Task: estimate the PBEsol ΔSCF on r²SCAN+rVV10 geometries result for an S atom (in F2S; bonded to 2 F, and to Ge of the surface) of reacted SF4 (split into F2S (on Ge) and 2 × F (on Ge)) on bare Ge(100), with buckled dimers (p(2×2)) (coverage 0.78 per nm²) (remark: not checked against measurements; other products may be lower; less sure, as electrons probably drifted into a level that the hole pulls down).
Answer: sulfur 2p3/2 core-electron binding energy shift (ΔCEBE) from S bonded to 4 F in gaseous SF4 -6.74 eV

Task: estimate the PBEsol ΔSCF on r²SCAN+rVV10 geometries result for an S atom (bonded to O) of intact adsorbed SOCl2 on TiN(100) (clean surface) (θ = 0.86 nm⁻²) (remark: not checked against measurements; partly dissociated, with a bond stretched by over 18%; at best metastable, as a reacted form is lower).
Answer: S 2p3/2 CLS after adding the surface's pre-adsorption work function (ref. S bonded to O and 2 Cl in SOCl2 gas) -8.55 eV

Task: estimate the HSE06 ΔSCF on r²SCAN+rVV10 geometries result for an S atom (bonded to 2 C, and to Hf of the surface) of intact adsorbed thiophene on bare (-111) surface of monoclinic HfO2 (θ = 0.76 nm⁻²) (remark: not checked against measurements).
Answer: core-level S 2p3/2 binding-energy shift (relative to S bonded to 2 C in gaseous thiophene) -0.11 eV

Task: estimate the r²SCAN ΔSCF on r²SCAN+rVV10 geometries result for an S atom (in HMnS; bonded to H and Mn; accepting an H bond from O) of the adsorbed product of the step O-Mn(EtCp)* + H2S → O-Mn(SH)* + EtCpH (earlier: Mn(EtCp)2 binds at O-H and loses EtCp as EtCpH) on α-cristobalite SiO2(101) slab with single (Q3) silanols at a coverage of 4.9 nm⁻² (θ = 0.61 nm⁻²) (remark: not checked against measurements; the product may have lower forms).
Answer: sulfur 2p3/2 core-electron binding energy shift (ΔCEBE) from S bonded to 2 H in gaseous H2S -2.85 eV, S 2p3/2 binding-energy shift excluding final-state relaxation, relative to S coordinated to 2 H in gaseous H2S -1.15 eV and final-state component ΔE_final of the S 2p3/2 shift from S bonded to 2 H in H2S gas -1.70 eV

Task: estimate the HSE06 ΔSCF on r²SCAN+rVV10 geometries result for an S atom (bonded to 2 H, and to Si of the surface) of intact adsorbed H2S on bare β-Si3N4(10-10) (coverage 0.76 per nm²) (remark: not checked against measurements; less sure, as electrons probably drifted into a level that the hole pulls down).
Answer: sulfur 2p3/2 core-electron binding energy shift (ΔCEBE) from S bonded to 2 H in gaseous H2S 1.88 eV

Task: estimate the r²SCAN ΔSCF on r²SCAN+rVV10 geometries result for an S atom (bonded to 2 H, and to Zn of the surface) of intact adsorbed H2S on (0001)-oriented wurtzite-phase ZnO, surface-hydroxylated to 5.6 bridging OH groups/nm² (θ = 0.92 nm⁻²) (remark: not checked against measurements; the slab has an unscreened polarization field; at best metastable, as a reacted form is lower; a bond of the surface opens).
Answer: sulfur 2p3/2 core-electron binding energy shift (ΔCEBE) from S bonded to 2 H in gaseous H2S -2.34 eV, S 2p3/2 binding-energy shift excluding final-state relaxation, relative to S coordinated to 2 H in gaseous H2S -0.22 eV and final-state component ΔE_final of the S 2p3/2 shift from S bonded to 2 H in H2S gas -2.12 eV

Task: estimate the PBEsol ΔSCF on r²SCAN+rVV10 geometries result for an S atom (in F3S; bonded to 3 F, and to Ge of the surface) of reacted SF6 (split into F3S (on Ge), F (on Ge) and 2 × F (on Si)) on bare Si0.5Ge0.5(100) in the p(2×2) buckled-dimer reconstruction (θ = 0.82 nm⁻²) (remark: not checked against measurements; one random arrangement of the alloy; other products may be lower; less sure, as electrons probably drifted into a level that the hole pulls down).
Answer: sulfur 2p3/2 core-electron binding energy shift (ΔCEBE) from S bonded to 6 F in gaseous SF6 -8.67 eV

Task: estimate the PBEsol ΔSCF on r²SCAN+rVV10 geometries result for an S atom (bonded to H and C, and to Ga of the surface) of intact adsorbed EtSH on In0.5Ga0.5As(110) (clean surface) (θ = 0.69 nm⁻²) (remark: not checked against measurements; the alloy is an ordered stand-in).
Answer: S 2p3/2 CLS (ref. S bonded to H and C in EtSH gas) -0.81 eV

Q: What does r²SCAN ΔSCF on r²SCAN+rVV10 geometries give for an S atom (in F4S, which has no bond to the surface; bonded to 4 F) of reacted SF6 (split into F4S (with no bond to the surface) and 2 × F (on Si)) on (2×1)-reconstructed Si(100) surface with one Si–NH2 and one Si–H per dimer, all Si–NH2 on the same side of the row (θ = 0.85 nm⁻²) (remark: not checked against measurements; other products may be lower; less sure, as electrons probably drifted into a level that the hole pulls down; a charge-transfer final state, so the main line may lie higher)?
A: The sulfur 2p3/2 core-electron binding energy shift (ΔCEBE) from S bonded to 6 F in gaseous SF6 is -5.77 eV and the final-state component ΔE_final of the S 2p3/2 shift from S bonded to 6 F in SF6 gas is -1.81 eV.

Q: What does RPBE ΔSCF on r²SCAN+rVV10 geometries give for an S atom (in a molecule with no bond to the surface; bonded to H and C) of intact adsorbed PhSH on Ru(0001) fully covered with fcc-site H (θ = 0.99 nm⁻²) (remark: not checked against measurements; a charge-transfer final state, so the main line may lie higher)?
A: The core-level S 2p3/2 binding-energy shift (relative to S bonded to H and C in gaseous PhSH, after adding the adsorbate-free surface's work function) is -1.18 eV.